Calculated properties

crystal & symmetry & system & method & remark & result \\
\hline
Ti6C2O & P42/mnm & - & PBEsol+DMFT & - & highest long-lived on-site d-electron moment in the paramagnetic (PM) phase 0.108 μB; instantaneous d-shell moment (maximum over sites) 1.590 μB \\
IrCo5 & Cm & (010) surface, 5.1 Å film & r²SCAN & - & magnetic moment per atom 1.74 μ_B/atom \\
tetragonal Na$_3$CoO$_2$ & P4$_2$/mnm, No. 136 & (1 0 0) slab, slab thickness = 13.9 Å & GGA-PBEsol & - & largest atomic spin magnetic moment 1.635 μB \\
tetragonal ZrRh$_5$Si & P4/mmm, No. 123 & neutral Rh$_{\mathrm{Si}}$, vs. pure elements, 28 atoms/cell & r²SCAN & - & defect formation enthalpy ΔH$_f$ 4.62 eV \\
Nb14FePt & P4/mmm & - & BEEF-vdW & - & mean density of states in a window of roughly ±0.4 eV centred on E$_F$ 0.905 states/eV per atom \\
CaRuGa2 & R-3m & (11-20) surface, 10.5 Å film & GGA-PBEsol & - & surface energy per unit area 1.40 J/m^2 \\
monoclinic Cs$_2$HOCl & P2$_1$/m, No. 11 & - & GGA-PBEsol & without LO-TO splitting & ω$_{max}$(Γ) 3648 cm⁻¹ \\
rhombohedral Ta$_6$Ru$_7$ & R$\bar{3}$m, No. 166 & neutral Vac$_{\mathrm{Ta}}$ (16-fold site), 52-atom host supercell & r²SCAN & - & mean outward NN displacement Δr around the defect -0.034 angstrom; maximum displacement of a host atom from its unrelaxed position 0.197 angstrom \\
CsCl-type BeTi & - & neutral Vac$_{\mathrm{Be}}$, 64-atom host supercell & GGA-PBEsol & - & calculated highest occupied to lowest unoccupied eigenvalue gap 0.000 eV \\
rhombohedral Ca$_2$PdAl$_3$ & R$\bar{3}$m, No. 166 & Ga$_{\mathrm{Al}}$, 1-in-12 replacement & BEEF-vdW & - & mean density of states in a window of roughly ±0.4 eV centred on E$_F$ 0.483 states/eV per atom \\
Sc4RhZnGa2 & R-3m & - & GGA-PBEsol & - & mean density of states in a window of roughly ±0.4 eV centred on E$_F$ 0.555 states/eV per atom \\
W3ReS2Se6 & Pm & substitutional Ta on the W site (site 2 of 3), 1/6 substitution & r2SCAN+D3(BJ) & - & mean density of states in a window of roughly ±0.4 eV centred on E$_F$ 0.265 states/eV per atom \\
rhombohedral trizirconium tetranitride & R$\bar{3}$m, No. 166 & O$_{\mathrm{N}}$ (3-fold site), 1-in-28 replacement & LDA & doubtful: it includes the strain energy of another functional's geometry & energy of substitution -1.80 eV \\
monoclinic Y$_2$CrCo$_2$Al & C2/m, No. 12 & - & TASK & - & magnetic moment per atom 0.87 μ_B/atom \\
hexagonal CrRh$_3$ & P6$_3$/mmc, No. 194 & Ni$_{\mathrm{Cr}}$, 25% Ni-doped & r2SCAN-L & doubtful & mean density of states in a window of roughly ±0.4 eV centred on E$_F$ 1.197 states/eV per atom; DOS spin polarization near E$_F$ 24.19 %; cell spin magnetic moment 2.025 μB; largest atomic spin magnetic moment 1.913 μB \\
orthorhombic MgCd$_2$Cu & Fmmm, No. 69 & - & LDA & - & mean density of states in a window of roughly ±0.4 eV centred on E$_F$ 0.290 states/eV per atom \\